MnRu5Al6 in Immm / r²SCAN / formation energy per atom -0.73 eV per atom
cesium rubidium indium antimonide Cs2RbInSb2 in Ibam / r2SCAN+rVV10 / formation energy per atom -0.61 eV per atom
intermetallic CaLa3Ir in P-1 / r²SCAN / formation energy per atom -0.40 eV per atom
C2H3KN4O4 in P21/c / r2SCAN+rVV10 / formation energy per atom -0.40 eV per atom
copper indium germanide Cu5InGe in P4/mmm / r²SCAN / formation energy per atom 0.07 eV per atom
sodium lithium cerium sulfide NaLiCeS3 in P21/m / r²SCAN / formation energy per atom -1.75 eV per atom
intermetallic ScNiRuGa in F-43m / r²SCAN / formation energy per atom -0.56 eV per atom
Ca8AuSn2 in C2/m / r²SCAN / formation energy per atom -0.55 eV per atom
intermetallic Rh5PdAl6 in Immm / r²SCAN / formation energy per atom -1.09 eV per atom
Nb3SeI3Cl4 in P3m1 / r2SCAN+rVV10 / formation energy per atom -1.21 eV per atom
Sc6Sb2P in P-62m / r²SCAN / formation energy per atom -0.98 eV per atom
potassium zirconium tungsten nitride K2ZrWN4 in I-4 / r²SCAN / formation energy per atom -0.99 eV per atom